Formula; Symmetry; Functional; Remark; Energy of mixing ΔE_mix (reference states: Bi2Sb2S3Se3 and Bi2Sb2S3Te3, both in space group Cm) [meV per atom]
Bi4Sb4S6Te5Se; Pm; HSE03; doubtful: it includes the strain energy of another functional's geometry; 3.997
Bi4Sb4S6Te3Se3; Pm; HSE03; doubtful: it includes the strain energy of another functional's geometry; 9.194